r2SCAN+U+rVV10 run on monoclinic CuPuCl6 (C2/m, No. 12) finished: magnitude of the Cu spin magnetic moment with spin-orbit coupling = 0.58 Bohr magnetons, magnitude of the Pu spin magnetic moment with spin-orbit coupling = 3.69 Bohr magnetons, total ms (with SOC) = 2.86 μB per formula unit
r2SCAN+U run on orthorhombic BiCrO4 (Cmmm, No. 65) finished: magnitude of the Cr spin magnetic moment with spin-orbit coupling = 2.41 Bohr magnetons
r2SCAN run on monoclinic Cu4PtO5 (P2/m, No. 10) finished: magnitude of the Cu spin magnetic moment with spin-orbit coupling = 0.53 Bohr magnetons, magnitude of the O spin magnetic moment with spin-orbit coupling = 0.08 Bohr magnetons
r2SCAN run on tetragonal Ti2VAu (P4_2/mmc, No. 131) finished: magnitude of the V spin magnetic moment with spin-orbit coupling = 1.63 Bohr magnetons
r2SCAN+U run on tetragonal RhNpO4 (I4_1md, No. 109) finished: magnitude of the Np spin magnetic moment with spin-orbit coupling = 1.75 Bohr magnetons, total ms (with SOC) = 1.90 μB per formula unit
r2SCAN run on monoclinic CoAgSn4 (C2/c, No. 15) finished: magnitude of the Co spin magnetic moment with spin-orbit coupling = 0.84 Bohr magnetons, total ms (with SOC) = 0.85 μB per formula unit
r2SCAN+rVV10 run on hexagonal La2Ru2I (P6_3/mmc, No. 194) finished: magnitude of the Ru spin magnetic moment with spin-orbit coupling = 0.67 Bohr magnetons, total ms (with SOC) = 1.32 μB per formula unit
r2SCAN run on tetragonal Li4IrO5 (I4/m, No. 87) finished: magnitude of the Ir spin magnetic moment with spin-orbit coupling = 0.92 Bohr magnetons